r²SCAN gives NiW4S8 [P63mc] a bulk modulus K of 92 GPa.
r²SCAN predicts that Mn5Co2N [Cmmm] has a bulk modulus K of 128 GPa.
r²SCAN gives IrPt$_{8}$Zn$_{2}$Al intermetallic [P4/mmm] a bulk modulus K of 243 GPa.
r²SCAN predicts that CsSrRu$_{3}$RhAs$_{4}$ [Pmm2] has a bulk modulus K of 62 GPa.
Experiment gives WSi2 (I4/mmm) a bulk modulus of 222 GPa. r²SCAN gives hexagonal tungsten silicide [P6$_{2}$22] a bulk modulus K of 238 GPa.
r²SCAN gives Hf$_{3}$TeO$_{8}$ [P2$_{1}$/c] a bulk modulus K of 88 GPa.
r²SCAN+rVV10 gives W$_{2}$Te$_{3}$Se [Cmce] a bulk modulus K of 42 GPa.
r²SCAN gives CaZrSb$_{2}$ (calcium zirconium antimonide) [Fd$\bar{3}$m] a bulk modulus K of 60 GPa.
r²SCAN predicts that Fe2Ga5Si [Pnnm] has a bulk modulus K of 120 GPa.
r²SCAN+D4 predicts that GaIrTe$_{4}$ (gallium iridium telluride) [P2/m] has a bulk modulus K of 60 GPa.
r²SCAN gives Ni$_{7}$Pt$_{4}$Zn$_{2}$In$_{3}$N$_{2}$ [P4/mmm] a bulk modulus K of 192 GPa.
r²SCAN gives Gd$_{2}$MnN$_{3}$ (gadolinium manganese nitride) [Immm] a bulk modulus K of 168 GPa.